Relaxed structures from a DFT study of the gas-phase addition RuOF4 + N2H4 → Ru(NH2NH)(OH)F4

They can include metastable forms and fragments. Learned potentials proposed many of the starting structures.

A free molecule (4 F, 4 H, 2 N, 1 O and 1 Ru atoms, triplet), relaxed in ωB97X-D3(BJ):
12
pbc="F F F"
Ru 0.216 0.445 -0.83
F 0.917 1.135 -2.379
F 0.252 2.112 -0.032
F 0.139 -1.239 -1.632
F 1.926 0.037 -0.096
N -0.431 -0.331 0.903
H -1.415 -0.393 1.146
N 0.387 -0.734 1.832
H 0.045 -1.084 2.714
H 1.374 -0.653 1.592
O -1.574 0.689 -1.285
H -1.837 0.015 -1.933

The reactants' complex (4 F, 4 H, 2 N, 1 O and 1 Ru atoms, singlet), relaxed in ωB97X-D3(BJ):
12
pbc="F F F"
Ru -0.31 -1.139 -0.047
F -0.11 -0.196 -1.664
F -1.961 -0.229 0.04
F -1.173 -2.494 -0.934
F 1.327 -1.92 -0.541
O -0.2 -1.453 1.523
N 0.067 1.875 0.155
H -0.148 1.834 -0.84
H -0.84 1.814 0.615
N 0.734 0.641 0.435
H 1.043 0.67 1.405
H 1.571 0.597 -0.145

A free molecule (4 F, 4 H, 2 N, 1 O and 1 Ru atoms, triplet), relaxed in ωB97X-D3(BJ):
12
pbc="F F F"
Ru 0.145 0.374 -0.765
F -1.558 0.576 -1.482
F -0.132 1.86 0.345
F 0.486 -1.058 -1.875
F 1.684 -0.048 0.256
N -0.787 -0.778 0.615
H -1.799 -0.876 0.637
N -0.178 -1.262 1.657
H 0.825 -1.091 1.677
H -0.693 -1.625 2.445
O 1.001 1.513 -1.936
H 1.005 2.416 -1.575
